Computed values

At the r²SCAN+rVV10 level, La2SbI2 in P-3m1 shows a magnetic moment of 0.0 Bohr magnetons per atom.

According to r²SCAN+rVV10, the (01-12) face of Ba3Lu4O9 in R32 has a γ_surf of 1.1 J/m².